Computed values

| formula | space group | method | DOS near EF (about ±0.4 eV) [states/eV per atom] |
|---|---|---|---|
| InAgO | P-42m | DFT-PBEsol | 0.214 |